{"compound": "potassium calcium osmium oxide (KCa3OsO6)", "space_group": "#167", "method": "r2SCAN", "crystallographic density D_x [g/cm3]": 5.05, "energy relative to competing phases [meV per atom]": 82, "E_coh per atom [eV atom⁻¹]": 5.30}
{"compound": "yttrium iron germanide (Y7FeGe)", "space_group": "#71", "method": "PBE", "crystallographic density D_x [g/cm3]": 4.94, "energy relative to competing phases [meV per atom]": 80, "E_coh per atom [eV atom⁻¹]": 4.40, "electronic DOS g(E_F) [per eV per atom]": 1.21}
{"compound": "rubidium potassium holmium fluoride (Rb2KHoF6)", "space_group": "#14", "method": "r2SCAN+rVV10", "volume [Å³ per atom]": 19.1}
{"compound": "BeFe2(TeO3)4", "space_group": "I-42d", "method": "r2SCAN+U", "net spin moment [Bohr magnetons per atom]": 0.00}